Simulation summary

Crystal  Symmetry  System  Functional  Remark  Result
HfSnSe4  C2/m, #12  -  PET-OMAD-S (machine-learned potential)  doubtful: it includes the strain energy of another functional's geometry  formation energy from the elements -0.8 eV per atom
NbVP2  Imm2, #44  -  DFT-PBE  -  formation energy from the elements -0.9 eV per atom
Cd3ZnSe2S2  Pmm2, #25  -  PET-OMat-S+D3(BJ) (machine-learned potential)  -  formation energy from the elements -0.6 eV per atom
CdZn4Se3Te2  R3m, #160  -  optB88-vdW  doubtful: it includes the strain energy of another functional's geometry  formation energy from the elements -0.5 eV per atom
GeSe  -  neutral Se monovacancy in a sheet, 36-atom cell  DFT-PBEsol  -  electron affinity (EA) 3.9 eV
Au3Bi  Pmmn  (100) surface, 7.0 Å film  DFT-PBE  -  surface energy σ 0.7 J/m²
β-Y2Si2O7  -  (110) surface plane, 10.7 Å film  DFT (LDA)  -  electron affinity (EA) 2.2 eV
NaScSe2O6  Pnma  Hf substituting for Sc, 1 in 4  DFT-r2SCAN  -  cell parameter a 12.68 angstrom; b lattice parameter 5.477 angstrom; lattice parameter c 8.201 angstrom; average distance from the impurity site to the 6 nearest atoms 2.081 angstrom; relative change in volume per atom -0.653 %
ordered In0.75Al0.25P  P3m1, #156  (11-20) surface plane, 8.1 Å film  DFT-PBEsol  -  electron affinity (EA) 3.8 eV
WTiIr2O8  Immm  neutral Ir vacancy, 24-atom cell  DFT-r2SCAN  -  DOS near EF (about ±0.4 eV) 0.346 states/eV per atom
rock-salt NiO  -  (001) surface plane, 6.3 Å film  revPBE  not the ground state  DOS near EF (about ±0.2 eV) 0.760 states/eV per atom; largest atomic spin magnetic moment 1.382 μ_B
Pt2SSe2Te  P3m1, #156  nanosheet, 2 layers  PBE+D3(BJ)  doubtful  work function φ 4.7 eV